crystal  space group  case  functional  Bader charge of one Zr atom 4.0 Å from the defect center [e]  Bader charge of one O atom 4.0 Å from the defect center [e]  Bader charge of one O atom 4.1 Å from the defect center [e]  Bader charge of one O atom 4.2 Å from the defect center [e]  Bader charge of one O atom 4.3 Å from the defect center [e]  Bader charge of one Hf atom 5.1 Å from the defect center [e]
ordered Hf₀.₅Zr₀.₅O₂  Pc, monoclinic  nearest-neighbor F_O–C_O pair, polar o-phase, Hf/Zr on alternating (001) planes, q = -3, first O site: 2 × Hf at 2.12–2.24 Å, 2 × Zr at 2.15–2.26 Å, second O site: 2 × Hf at 2.04–2.13 Å, 1 × Zr at 2.17 Å  DFT (r2SCAN)  2.33  -1.35  -1.34  -1.32  -1.35  2.41